r²SCAN ΔSCF gives the nearest metal to an H on metal at interstitial H (charge -1) in melt-quenched amorphous InGaZnO4 (quench rate 3 K/ps) (remark: not checked against measurements; a learned potential made the glass; most sites include a lasting rearrangement of the glass; most sites probably have a lower form) an intersite spread in the chemical shift of the In 3d photoelectron binding energy (1σ, restricted to the 8 sites where that atom is In) of 0.30 eV. HSE06 ΔSCF on r²SCAN geometries predicts that the nearest metal to an H on metal at interstitial H (charge -1) in In-Ga-Zn oxide (amorphous, 1:2:1 metal atomic ratio) (remark: not checked against measurements; a learned potential made the glass; some sites include a lasting rearrangement of the glass; most sites probably have a lower form) has an intersite spread in the chemical shift of the In 3d photoelectron binding energy (1σ, restricted to the 4 sites where that atom is In) of 0.35 eV. r²SCAN ΔSCF gives a metal with a share of the trapped electrons at interstitial H (charge -1; with two electrons trapped on metals) in In-Ga-Zn oxide (amorphous, 4:1:1 metal atomic ratio) (remark: not checked against measurements; a learned potential made the glass; some sites may ionize in a larger cell; some sites aren't minima in HSE06; most sites include a lasting rearrangement of the glass; most sites are probably less stable than at charge +1) an intersite spread in the chemical shift of the In 3d photoelectron binding energy (1σ, restricted to the 46 sites where that atom is In) of 0.33 eV.